DFT results

Task: estimate the PBEsol result for substitutional Ge on the Ta site at the 1/2⟨111⟩ 71° mixed dislocation in Ta in Im3̄m, cubic (dislocation with b = 1/2⟨111⟩ lying along ⟨111⟩ in the (110) slip plane, defect–image distance 8.5 Å along the line).
Answer: nearest-neighbor distance of Ge at the dislocation core 2.57 Å, Loewdin partial charge of the germanium atom at the dislocation core -0.40 e, distance of the lowest-energy site from the dislocation core centre 1.4 Å and excess Voronoi cell volume at its preferred segregation site in the solute-free core -4.4 %